First-principles data

La$_{3}$Hf$_{2}$N$_{5}$ in I4/mmm by r2SCAN → bulk modulus 136 GPa
AgNiPS$_{4}$ in C2/m by r2SCAN+rVV10 → formation energy -0.29 eV per atom
ordered MnTe$_{0.5}$Se$_{0.5}$ in P$\bar{6}$m2 by r2SCAN → formation energy -0.71 eV per atom
Ag$_{2}$HfGeO$_{5}$ in Pnma by r2SCAN+rVV10 → density 8.40 g/cm³, energy above competing phases 33 meV/atom, cohesive energy 5.44 eV/atom
Sr$_{2}$CaH$_{6}$ in P2$_{1}$/c by r2SCAN → volume 13.8 Å³ per atom
MnTcF$_{6}$ in P2/c by r2SCAN+U → shear modulus 21 GPa, Young's modulus 48 GPa
CuAuO(SeO$_{3}$) in P$\bar{1}$ by r2SCAN+rVV10 → density 6.64 g/cm³, energy above competing phases 67 meV/atom, cohesive energy 3.72 eV/atom
Mg$_{3}$(BO$_{3}$)$_{2}$ in Pnnm by derived from diffusion Monte Carlo on cohesion (with LDA's fixed nodes) and from the RPA on formation and cohesion (on r2SCAN's orbitals) → shortfall of the RPA's cohesive energy 0.26 eV per atom